Crystal  Symmetry  Method  Mean C Bader volume [Å3]  Mean H Bader volume [Å3]  Mean O Bader volume [Å3]  Mean N Bader volume [Å3]  Mean S Bader volume [Å3]  Mean F Bader volume [Å3]
C₁₇H₁₁FN₄O₃S₂  No. 2  r2SCAN+rVV10  9.5  6.1  17.5  11.4  25.2  16.2